[HISS] O dangling bond (backed by two Hf) with Cl in place of the O near the interface of amorphous HfO2 on monolayer MoS2, 1.2 Å deep in a-HfO2, measured from interface 1 (remark: one site in one model; not checked against measurements): passivation reaction energy (negative if exothermic) exchanging atoms with Cl2 molecules and O2 molecules (Fermi level at mid-gap of monolayer MoS2) = -0.27 eV